DFT results

r²SCAN run on Rb3NaIrO6 [R-3c] finished: formation energy = -1.3 eV/atom